Simulation summary

a-InGaZnO4 (cooling rate 3 K/ps), In atom (bonded to 6 O; 3.77 Å from the defect) at an O vacancy holding one H (charge -1; as H on metal; the missing O was bonded to 1 Ga and 2 Zn; nearest metals Ga at 1.8 Å, Zn at 2.0 Å, Zn at 2.7 Å, Ga at 3.0 Å and Ga at 3.3 Å); r2SCAN (remark: such values missed their lab check, which had only other elements; a learned potential made the glass; metals trap two of the electrons, and in HSE06 such forms are almost never as stable as charge +1; includes a lasting rearrangement of the glass; the sign means little, as η is near 1); ¹¹⁵In nuclear quadrupole coupling constant (C_Q) -120 MHz; asymmetry parameter of the nuclear quadrupole interaction 0.94